- Hf1 N1 Ti2 in Cmmm: PBEsol lowest optical phonon at the zone centre (negative if imaginary) 151.3 cm⁻¹
- Hg1 S1 Se3 Zn3 in Cm: PBEsol lowest optical phonon at the zone centre (negative if imaginary) 28.40 cm⁻¹
- Mo3 Ti4 in C2/m: PET-OMat-S (machine-learned potential) lowest optical phonon at the zone centre (negative if imaginary) 146.8 cm⁻¹
- Co1 Fe4 Ga1 in P4/mmm: PBEsol lowest optical phonon at the zone centre (negative if imaginary) 132.6 cm⁻¹
- Sn2Se3 (tin sesquiselenide) in P-3m1: optB88-vdW lowest optical phonon at the zone centre (negative if imaginary) 35.40 cm⁻¹
- Sr2AgAl in P21/m: PET-OMat-S (machine-learned potential) (remark: doubtful: it relaxed to a cell whose proportions differ from the given one's by over 8%) lowest optical phonon at the zone centre (negative if imaginary) 51.74 cm⁻¹
- Se3 V2 in C2/m: rVV10 lowest optical phonon at the zone centre (negative if imaginary) 72.76 cm⁻¹
- K2TiF5 in Immm: PBEsol lowest optical phonon at the zone centre (negative if imaginary) 96.19 cm⁻¹